Q: What does rev-vdW-DF2 with spin-orbit coupling give for a GaSe-like AlTe monolayer supported on a polar α-In2Se3-like In2S3 monolayer (1×1 on 1×1 cells, the polar layer strained to fit, as the polar layer's dipole switches from away from GaSe-type AlTe to toward it) (remark: not checked against measurements; rough, as the gap is nearly or fully closed)?
A: The change in the mean electrostatic potential at GaSe-type AlTe's atoms relative to the polar layer's is 0.817 V.